First-principles data

Crystal & Space group & System & Functional & Vacuum work function [eV] \\
\hline
monoclinic NbS$_4$Sn & C2/m & freestanding sheet, 2L & PBE+D3(BJ) & 5.7 \\